DFT results

- Zn2OSe (space group P4/nmm, No. 129): LDA (remark: doubtful: it includes the strain energy of another functional's geometry) formation energy -0.9 eV/atom